First-principles data

Calculations on an adlayer of iPr-dad on Si-terminated CoSi2(111) (1.49 nm² cell, iPr-dad: 1,4-diisopropyl-1,4-diazabutadiene) with rev-vdW-DF2 (remark: not checked against measurements; a forced packing, past saturation) yield an average adsorption energy per adsorbate at a coverage of 2.7 nm⁻² (negative if bound) of -1.01 eV and an average adsorption energy per adsorbate at a coverage of 3.4 nm⁻² (negative if bound) of 1.21 eV.
Calculations on a regular O atom near the interface of amorphous Al2O3 on amorphous InGa3Zn2O8 (0.8 Å into the amorphous InGa3Zn2O8 from interface 2, total charge +1, reaction: O-H → H on another O, sought towards the channel's middle) with r²SCAN (remark: one path at one site in one model; an end point may not be fully relaxed; a higher saddle may be missing; not checked against measurements) yield an Ea,rev of 0.56 eV.
With PBEsol, we obtain for the band of the umbrella of CH3 bonded to C (3 modes per cell) at the reacting site after the step AsH2C(CH3)3(g) → AsHC(CH3)3* + H* (at two bonded surface atoms (bare Al and bare As)) on clean AlAs(110) (1.4 nm² surface cell) (remark: not checked against measurements; the product may have lower forms) an infrared intensity per cell for polarization perpendicular to the surface of 8.3 km/mol.
With r2SCAN+rVV10, we obtain for the etch step Cl2(g) → Cl (held as an anion, near the surface but with no covalent bond to it) + Cl (on the site's own Si and its neighbour Si), with the surface's Si-Si (the named bond) parted (the first reaction of Cl2 near the Si-Si dimer bond of (*Ge)2(*SiCl)SiCl; Ge in place of two of the site's Si neighbours) on Si(100)-(2×1) passivated with one Cl per dimer atom (two per dimer) (1.18 nm² supercell) a ZPE(TS) − ZPE(adsorbed state) of -0.01 eV, a ZPE(TS) − ZPE(separated reactants) of 0.00 eV, a zero-point correction to the adsorption energy before reaction of 0.01 eV and a reaction ZPE change, ΔZPE_rxn (product minus separated reactants) of 0.03 eV.
With HSE06 ΔSCF on r2SCAN+rVV10 geometries, we obtain for an N atom (in C9H27N3Sn; bonded to H, 2 C and Sn; donating an H bond to O) of reacted Sn(iPr)(NMe2)3 (turned into C9H27N3Sn (with H2 from the slab, on O)) on hydroxylated α-cristobalite SiO2(101) (single silanols, 4.9 OH/nm²) (coverage = 0.61/nm2) (remark: its lab check passed, but had no case like this; other products may be lower) a N 1s binding energy (referenced to the vacuum level of the adsorbate-free surface, calibrated to one measured line) of 405.82 eV.
With r²SCAN, we obtain for an O atom (bonded to 2 In, 1 Ga and 1 Zn at 1.88 to 2.21 Å) in amorphous 2:3:1 indium-gallium-zinc oxide (undefected host, quenched structure no. 2) (remark: such values missed their lab check; a learned potential made the glass) a ¹⁷O quadrupole coupling constant (C_Q) of 2.45 MHz and an electric-field-gradient (EFG) asymmetry η of 0.55.
Calculations on interstitial H in amorphous In-Ga-Zn oxide (In:Ga:Zn = 4:2:3) (mean over sites) with HSE06 (remark: a learned potential made the glass; not checked against measurements; the RPA puts such levels lower in energy) yield an energy below the CB edge at which the +1 and -1 charge states have equal formation energies (only the hydride counted for -1) of -1.02 eV.
With RPBE, we obtain for O diffusion along the symmetrical [1-10] tilt boundary (Σ = 3, (112) boundary plane) in face-centred cubic Rh (remark: the same calculation in r2SCAN missed its lab check) an energy difference between substitutional O and the most stable state of O there of 0.63 eV and an interstitial O energy relative to the most stable O site there of 0.00 eV.
With PBE0-D3(BJ)//ωB97X-D3(BJ), we obtain for gaseous Zn(NH2)2 (name: diamidozinc) (remark: not checked against measurements; the ion is at best metastable) an adiabatic electron affinity EA_ad of -0.19 eV and a vertical detachment energy of the anion of 0.50 eV.
Calculations on an O atom (neighbours Zn at 1.93 Å (which has 4 O), Zn at 2.09 Å (4 O), In at 2.14 Å (5 O), In at 2.17 Å (5 O); 2.39 Å from the defect) at interstitial H (charge 0; as H on metal; nearest metals Zn at 1.7 Å, Zn at 2.3 Å, Zn at 2.9 Å, Ga at 3.1 Å and In at 3.4 Å) in a-InGaZnO4 (low density, 5.24 g/cc) with r²SCAN (remark: a learned potential made the glass; this form is never the stable one in HSE06) yield an isotropic ¹⁷O hyperfine constant a_iso of -41.6 MHz, a ¹⁷O hyperfine coupling Axx (smallest-magnitude principal value) of -24.5 MHz, an intermediate-magnitude principal value of the ¹⁷O hyperfine tensor of -24.8 MHz and a largest-magnitude principal value of the ¹⁷O hyperfine tensor of -75.6 MHz.
Calculations on the solution-phase Si-Si bond oxidation of SiH2(OH)-Si(OH)3 (Si cluster model, oxidizer: H2O2, solvent: water) (with 3 extra water molecules treated explicitly, 1 mol L⁻¹ etchant, oxidation via a multistep mechanism) with r2SCAN-D4/SMD//B3LYP-D4 (remark: this method missed its lab check; in ωB97M-V/SMD it lies below a neighboring minimum, so is no barrier from that side) yield a Gibbs energy change at 25 °C on going from the separated reactants to transition state 1 (Si-O formation accompanied by 2 H transfers) of 53.6 kJ/mol.
Calculations on the reaction La-O + H2O → La-OH + H-O of one molecule with one La-O bond in amorphous phase of La2Si2O7 (one typical site: 2.51 Å bond, attacked La with 7 O neighbors, leaving O with 1 Si and 2 La neighbors, angles to the bond 97° and 136°) with r2SCAN+rVV10 (remark: barely checked against measurements; a learned potential made the glass; other bonds change too; probably about 0.2 eV too low, to judge by coupled cluster on molecules; the search is unsure in glasses with a metal) yield an E(TS) − E(free molecule) − E(empty glass) of 0.22 eV and a reaction barrier measured from the molecule's most stable state beside the bond of 0.54 eV.
Calculations on monoclinic (P21/c) ZrO2 with Al on 6.25% of the cation sites and F on 3.12% of the anion sites (stress-free, one quasi-random Zr30Al2O62F2 cell) with LDA yield a mean static dielectric constant at fixed strain of 19.1, a lowest principal static dielectric constant at constant strain of 15.7, an intermediate principal static κ at fixed strain of 20.1 and a largest principal static dielectric constant at fixed strain of 21.5.
Calculations on interstitial N in 3C-SiC (F-43m) (in its lowest form at each charge) with HSE06 (remark: not checked against measurements) yield a relaxation volume in charge state +2 with the Fermi level at the valence band maximum of 10.2 Å³, a trace of the relaxation volume tensor for q = +2, EF at the CBM of 9.3 Å³, a lower bound over defect orientations of the formation energy change per unit tensile biaxial strain in the (001) plane, charge +2, Fermi level at VBM of -255 meV/%, a max. slope of formation energy vs. (001) biaxial tensile strain across orientational variants of the defect, q = +2, EF = VBM of -76 meV/%, a dE_f/dε for uniaxial stress ∥ [110] (ε > 0 in tension, q = +2, EF = E_VBM, min. over orientations) of -135 meV/% and a strain coefficient of the formation energy (tension positive) for uniaxial loading along [110] with free lateral relaxation, most positive over orientations, charge +2, Fermi level at EV of -31 meV/%.
With LDA, we obtain for ZB GaN:Mg,O (4.17% of cations replaced by Mg, 4.17% of anions by O) (stress-free, Ga46Mg2N46O2 SQS supercell, one configuration) (remark: not checked against measurements) a ΔE relative to wurtzite of 13.3 meV per formula unit.
With r²SCAN, we obtain for the point defect C_O in monoclinic hafnium dioxide (3-fold Hf-coordinated O site, mean distance 2.08 Å, total magnetic moment 0 μB for q = +2 and 1 μB for q = +1, metastable configuration for q = +2) (remark: one charge is never the lowest (negative U); the spin is unsure; a lower electronic state was found; the host also self-traps holes; such values missed their lab check) a spectral width of the emission at T = 0 K (h⁺ capture, initial q = +1) of 0.53 eV.
Calculations on L12 AlPt3 (after r2SCAN structural relaxation) with LAK + Boltzmann transport with a constant relaxation time (remark: the same calculation in r2SCAN missed its lab check on Hall coefficients for a constant mean free path; the lattice has imaginary phonons at 295 K in one or more functionals) yield an ordinary RH at 295 K (low-field limit, negative if electron-like) of 2.00 ×10⁻¹⁰ m³/C.
With PBE0-D3(BJ)//ωB97X-D3(BJ), we obtain for the gas-phase dissociative ionization e⁻ + Hf(GeH3)Cl3 → HfCl3⁺ + GeH3 + 2 e⁻ (remark: not checked against measurements) a thermochemical threshold at 0 K of 10.37 eV.
Calculations on the reaction cyclo[C(CHCH2)CHCHCHCH]* + O* → cyclo[C(CHCH)CHCHCHCH]* + OH* on Ir(111) with RPBE//rev-vdW-DF2 (remark: not checked against measurements) yield a ΔEr (each adsorbed species calculated separately) of 0.32 eV.
With r2SCAN+rVV10 on rev-vdW-DF2 geometries, we obtain for an ordered monolayer of the alkyne C14H26 (Ge-H* + R-C≡CH → Ge-CH=CHR*, R = dodecyl) on H:Ge(100)-(2×1) with one Ge–H bond per dimer atom (molecules packed at 3.13 per nm², 1 to a cell) (remark: this kind of calculation missed its lab check; such changes were mostly too negative) a vacuum level shift ΔE_vac on coating, excluding band bending of -0.78 eV.
With scalar-relativistic r2SCAN, we obtain for an isolated neutral Na–Sb atom pair (putative electronic ground state) a highest occupied molecular orbital energy at a separation of 1.1 Å of -4.94 eV, a highest occupied molecular orbital energy at a separation of 1.2 Å of -4.77 eV, a highest occupied molecular orbital energy at a separation of 1.3 Å of -4.64 eV, a highest occupied molecular orbital energy at a separation of 1.4 Å of -4.54 eV, a highest occupied molecular orbital energy at a separation of 1.5 Å of -4.45 eV and a highest occupied molecular orbital energy at a separation of 1.6 Å of -4.38 eV.
Calculations on the point defect Mg_Cu in cuprite dicopper oxide (most favourable atomic arrangement for each defect charge) with r²SCAN (remark: the supercell may bias an open shell's anisotropy; not checked against measurements) yield a lowest principal elastic dipole moment at charge 0 (positive sign: defect expands the lattice) of -9.8 eV, an intermediate principal elastic dipole component, charge 0 (sign convention: positive = expansive) of -9.5 eV and a largest principal value of the elastic dipole tensor in charge state 0 (positive for lattice expansion) of -7.5 eV.
With DLPNO-CCSD(T)/CBS//B3LYP-D4 plus ωB97M-V/SMD solvation, we obtain for the aqueous cleavage of the B-O bond of [B(OH)3-OSiH3]⁻ (a cluster model of borosilicate glass) by HF2⁻ (3 further explicit waters, etchant at 1 mol/L, dissociative path) (remark: this method missed its lab check; continuum solvation is poor at so high a charge) a ΔG of the reactant complex vs. separated reactants (25 °C) of 22.9 kJ/mol, a Gibbs energy of the first transition state relative to the separated reactants (B-O breaks and H transfer, 25 °C) of 49.9 kJ/mol, an intermediate-state free energy ΔG measured from the separate reactants at 25 °C (bond ruptured, nothing bound in its place) of 3.8 kJ/mol, a free energy of the second transition state (formation of the B–F bond) relative to the isolated reactants at 25 °C of 38.1 kJ/mol and a Gibbs free energy of the product complex relative to the separated reactants at 25 °C of 4.8 kJ/mol.
Calculations on the reaction N-H* + Zr(NMe2)4 → N-Zr(NMe2)3* + HNMe2 (first ligand exchange) on β-Si3N4(0001), surface coverage 6.0 NH2 nm⁻² and 6.0 NH nm⁻² (1.50 nm² supercell) with r2SCAN+rVV10 yield a TS distance between the H and N atoms that become bonded of 1.27 Å, a TS distance between the Zr and N atoms that become bonded of 2.46 Å, a R(N-H) in the transition-state geometry, bond broken of 1.34 Å, a R(Zr-N) in the transition-state geometry, bond broken of 2.25 Å and a lower bound on the TS imaginary frequency of 1203 1/cm.
Calculations on polar orthorhombic ZrO2 (space group Pca2₁) (film orientation (101), biaxial strain 0%, domain state: single, tensor axes: 1 = long axis, 3 = P direction from the fluorite reference) with r²SCAN (remark: not checked against measurements) yield a C11 of 357 GPa, a C22 of 388 GPa, a C33 of 381 GPa, a C23 of 126 GPa, a C13 of 103 GPa and a C12 of 137 GPa.
Calculations on the first intermediate in the aqueous cleavage of the Si-O bond of Si(OH)2-O in the ring Si(OH)2O(SiH2O)3 (a cluster model of SiO2) by water (3 further explicit waters, in pure water, associative path; at this point: adduct) with B3LYP-D4/C-PCM yield a Si–O(leaving group) distance of 1.645 Å.
Calculations on the elementary step SiHOH* + * → OH* + SiH* on tetragonal WSi2(112) with Si termination with r2SCAN+rVV10//rev-vdW-DF2 (remark: not checked against measurements) yield a ΔEr (each adsorbed species calculated separately) of -0.36 eV.
With HSE06, we obtain for an N vacancy near the Si3N4-on-Si(001) interface after S addition to the defect (0.1 Å from interface 1 on the Si side) (remark: one site in one model; not checked against measurements) a passivation reaction energy (negative if exothermic) exchanging atoms with orthorhombic S8 (Fermi level at mid-gap of Si) of -3.14 eV and a passivation reaction energy (negative if exothermic) from H2S, releasing H2 (Fermi level at mid-gap of Si) of -2.71 eV.
Calculations on the point defect Ti_i in wurtzite gallium(III) nitride (P63mc) (charge +3, spin 1/2, about Cs symmetry, nucleus: Ti with 6 N at 1.83 to 2.68 Å and 5 Ga at 2.46 to 2.58 Å, part of the defect and with the most spin) with PBEsol on HSE06 geometries (remark: transition-metal guests' couplings missed their lab check; much of the isotropic part may be the PAW potential's error; the orbital term is left out, and may be large) yield an A_iso(⁴⁷Ti) of 29.3 MHz.
With RPBE, we obtain for O_i diffusion in rock-salt titanium monocarbide (Fm-3m) (path: the lowest for long-range travel) (remark: not checked against measurements) a diffusion energy barrier of 4.22 eV, a migration volume (positive if pressure raises the barrier) of 2.4 Å³, a ∂Em/∂ε_biax in the (001) plane, tensile strain positive of -54 meV/% and a strain derivative of the migration barrier for uniaxial stress along [100] (tensile strain positive) of -22 meV/%.
Calculations on Mn substituting for Al at the Σ5 (310)[001] symmetric tilt grain boundary in IrAl with the CsCl structure (area per solute atom of 0.85 nm²) with PBEsol (remark: not checked against measurements) yield a min E_seg vs. substitutional solute in bulk IrAl (E_seg < 0: segregation favored) of 0.04 eV.
With ωB97M-V/C-PCM//B3LYP-D4 with no outer waters and a literature proton hydration energy, we obtain for the aqueous equilibrium [WO2(C4H4O6)(OH)]⁻ + H2O ⇌ [WO2(C4H3O6)(OH)(H2O)]²⁻ + H⁺ (ligand, in any protonation state: L-tartrate) (remark: the same calculation in ωB97M-V/SMD missed its lab check) an acid ionization constant (pK_a) at 25 °C of 3.3.